Computed values

Calculations on orthorhombic MgHg₃Se₃Te [Pmm2, #25] with HSE06 yield a theoretical minimum vertical band gap of 0.417 eV.